Task: estimate the LDA result for Ag1 C2 Cs1 (space group P4/mmm).
Answer: atomic volume 27.7 A^3/atom